First-principles data

- reaction Ru(chd)(CO)3* → Ru(cyclo[CH2CHCHCHCHCH])(CO)3* + H* on Ru(0001) precovered with 7.5 O per nm², 1.59 nm² cell, chd: 1,3-cyclohexadiene: rev-vdW-DF2 (remark: this method missed its lab check on clean surfaces' barriers) barrier height from the adsorbed reactant to the transition state 1.16 eV, E_TS relative to the gas-phase reactant -1.46 eV, change in apparent activation energy relative to the clean surface, both measured from the gas phase 1.74 eV
- non-crystalline Y₂O₃, reaction Y-O + H2O → Y-OH + H-O of one molecule with one Y-O bond, at one 3.91 Å bond picked for a low transition state, with the attacked Y bonded to 5 O, and the leaving O to 3 Y at angles of 81°, 89° and 136° to the bond: r²SCAN+rVV10 (remark: this method missed its lab check on reaction energies; a learned potential made the glass; other bonds change too; the search is unsure in glasses with a metal; the molecule falls apart with no barrier; the attacked bond doesn't fully break; counted from a lower form of the glass) ΔG_r (T = 25 °C, p_i = 1 bar for every gas) -0.75 eV, ΔG_r (T = 400 °C, p_i = 1 bar for every gas) -0.11 eV, ΔG_r (T = 900 °C, p_i = 1 bar for every gas) 0.71 eV
- Rh(acac)3/N₂H₄ thermal ALD process for Rh on Rh(111), doses: 10 Pa for 2 s then 100 Pa for 10 s, with 5 s purges, acac: acetylacetonate: a mean-field microkinetic model on optB88-vdW//rev-vdW-DF2 (worse than guessing on published processes) (remark: this model missed its lab check; the model has no sink for the precursor's carbon, so any that stays limits growth; no growth of Rh, with solid C favoured; that may be false, as this functional puts deposition too far uphill; not yet steady) net Rh loading per cycle at T = 100 °C 0.00 atoms/nm²
- Si(100)-(2×1), with one H on each dimer atom, reaction Si-H* + AlMe2(OiPr) → Si-AlMe(OiPr)* + CH4 (ligand exchange on a hydrogen-ended surface), 1.18 nm² cell: transition-state theory on ωB97M-V//r²SCAN+rVV10 with a CCSD(T) cluster correction (remark: not checked against measurements) log₁₀ of the first-order rate constant for reaction from the adsorbed state, in s⁻¹, at 100 °C -6.5, log₁₀ of the first-order rate constant for reaction from the adsorbed state, in s⁻¹, at 200 °C -2.4, log₁₀ of the first-order rate constant for reaction from the adsorbed state, in s⁻¹, at 300 °C 0.2, log₁₀ of the first-order rate constant for reaction from the adsorbed state, in s⁻¹, at 400 °C 2.1